Computed values

* TiAs in P$\bar{6}$m2, (0001) in-plane biaxial strain of -1%: GGA-PBEsol lowest optical phonon at the zone centre (negative if imaginary) 261.3 cm⁻¹
* TiNbP2 in P-3m1: MACE-MPA-0 (machine-learned potential) lowest optical phonon at the zone centre (negative if imaginary) 177.9 cm⁻¹
* ordered Sr$_{0.5}$Ca$_{0.5}$Mn$_{2}$Ge$_{2}$ in Cmmm: GGA-PBEsol lowest optical phonon at the zone centre (negative if imaginary) 79.47 cm⁻¹
* Al$_{2}$NiTa in P4/mmm: HSE06 lowest optical phonon at the zone centre (negative if imaginary) 127.7 cm⁻¹
* tetragonal IrV, [110], [001] shear strain component = +1.8%: HSE06 lowest optical phonon at the zone centre (negative if imaginary) 176.4 cm⁻¹
* In$_{3}$RhPd$_{2}$ in P$\bar{3}$m1: GGA-PBEsol lowest optical phonon at the zone centre (negative if imaginary) 72.22 cm⁻¹
* ordered ZnSn$_{0.5}$Si$_{0.5}$Sb$_{0.5}$P$_{1.5}$ in P1: GGA-PBEsol lowest optical phonon at the zone centre (negative if imaginary) 72.33 cm⁻¹
* SiSb2Te4 in R-3m: rev-vdW-DF2 lowest optical phonon at the zone centre (negative if imaginary) 37.81 cm⁻¹
* PbGe$_{8}$Si$_{3}$ in P3m1: GGA-PBEsol lowest optical phonon at the zone centre (negative if imaginary) 29.01 cm⁻¹
* Au2AgAl in C2/m, on the lattice of Au2AgZn: HSE06 lowest optical phonon at the zone centre (negative if imaginary) 76.63 cm⁻¹
* Mo$_{3}$TiS$_{6}$Te$_{2}$ in P3m1: r2SCAN+D3(BJ) lowest optical phonon at the zone centre (negative if imaginary) 18.07 cm⁻¹
* InNi$_{2}$PdSb in P3m1, external pressure of 5 GPa: HSE06 lowest optical phonon at the zone centre (negative if imaginary) 94.07 cm⁻¹
* Ca$_{4}$MgO$_{5}$ in I4/m: r²SCAN lowest optical phonon at the zone centre (negative if imaginary) -96.44 cm⁻¹
* TiHf$_{3}$CN$_{3}$ in P3m1: GGA-PBEsol lowest optical phonon at the zone centre (negative if imaginary) 84.41 cm⁻¹, resistivity from phonons at 300 K (in the basal plane) 35.01 μΩ cm, resistivity from phonons at 300 K (along c) 13.58 μΩ cm, electron-phonon coupling constant λ 0.425, electrons' mean free path at 300 K 6.825 nm
* zinc-blende Si$_{0.5}$Ge$_{0.5}$, +2.4% [001] uniaxial strain: r²SCAN lowest optical phonon at the zone centre (negative if imaginary) 408.9 cm⁻¹
* Al$_{6}$PdCa in P4/mmm, (001) in-plane biaxial strain of -1.6%: r²SCAN lowest optical phonon at the zone centre (negative if imaginary) 107.6 cm⁻¹
* Ta6O in C2/m, at 15 GPa: r²SCAN lowest optical phonon at the zone centre (negative if imaginary) 102.8 cm⁻¹
* ZnSc2SnN4 in I-4: MACE-MPA-0 (machine-learned potential) lowest optical phonon at the zone centre (negative if imaginary) 132.7 cm⁻¹
* Al$_{2}$CuCo in Fm$\bar{3}$m: HSE06 lowest optical phonon at the zone centre (negative if imaginary) 154.7 cm⁻¹
* Sn$_{2}$Ge$_{4}$SiC in Fmm2, +1.6% [001] uniaxial strain: GGA-PBEsol lowest optical phonon at the zone centre (negative if imaginary) 70.24 cm⁻¹
* Si3N in P6322: GGA-PBEsol lowest optical phonon at the zone centre (negative if imaginary) -427.6 cm⁻¹
* Th2As2Se in P-3m1: r²SCAN lowest optical phonon at the zone centre (negative if imaginary) 66.15 cm⁻¹
* AuCd-type IrMo, (001) in-plane biaxial strain of -1%: r²SCAN lowest optical phonon at the zone centre (negative if imaginary) 107.2 cm⁻¹
* Bi$_{2}$In$_{4}$Ba in C2/m: GGA-PBEsol lowest optical phonon at the zone centre (negative if imaginary) 30.55 cm⁻¹
* MgPbF6 in Fm-3m: GGA-PBEsol lowest optical phonon at the zone centre (negative if imaginary) -53.65 cm⁻¹, mean electronic relative permittivity 2.152, long-wavelength refractive index (mean over directions) 1.467, birefringence (extraordinary less ordinary index) 0.000
* LaMnCoP2 in I-4m2, on the lattice of SrMnCoP2: r²SCAN lowest optical phonon at the zone centre (negative if imaginary) 104.0 cm⁻¹
* ZrBaAs$_{2}$O$_{8}$ in P$\bar{3}$m1: r²SCAN lowest optical phonon at the zone centre (negative if imaginary) -60.81 cm⁻¹
* YSc2AlN4 in R-3m, -1.6% biaxial strain in the (10-10) plane: r²SCAN lowest optical phonon at the zone centre (negative if imaginary) 139.5 cm⁻¹
* ordered CsLi$_{2}$P$_{0.5}$Sb$_{0.5}$ in Pmm2: PBEsol+D4 lowest optical phonon at the zone centre (negative if imaginary) 29.26 cm⁻¹
* Hg2STe in Pmn21, at 1.5 GPa: GGA-PBEsol lowest optical phonon at the zone centre (negative if imaginary) 12.04 cm⁻¹
* Ga$_{2}$Zn$_{2}$TbSr in P$\bar{3}$m1: HSE06 lowest optical phonon at the zone centre (negative if imaginary) 80.91 cm⁻¹
* TiSe in P6$_{3}$/mmc, uniaxially strained by +1% along [0001], zero transverse strain: PET-OMAD-S (machine-learned potential) lowest optical phonon at the zone centre (negative if imaginary) 173.4 cm⁻¹